DFT-r2SCAN run on monoclinic Ca2Ir2Zn3Ga intermetallic in Cm finished: hyperbolic bandwidth = 0.00 eV, average interband ε₂ between 800 and 2500 nm = 38
DFT-r2SCAN run on hexagonal ErPt2Sn intermetallic in P63/mmc finished: hyperbolic bandwidth = 0.00 eV, average interband ε₂ between 800 and 2500 nm = 26
DFT-r2SCAN run on tetragonal Ba2Au4Ge3Bi in P-4m2 finished: hyperbolic bandwidth = 0.00 eV, average interband ε₂ between 800 and 2500 nm = 30
DFT-r2SCAN run on monoclinic VNi4Zn intermetallic in C2/m finished: hyperbolic bandwidth = 0.00 eV, average interband ε₂ between 800 and 2500 nm = 54